At the r2SCAN meta-GGA level, YSc$_{2}$AlN$_{4}$ (R$\bar{3}$m, rhombohedral) (+1.6% biaxial strain in the (10-10) plane) (remark: without LO-TO splitting) shows a highest Γ-point phonon frequency of 673 1/cm.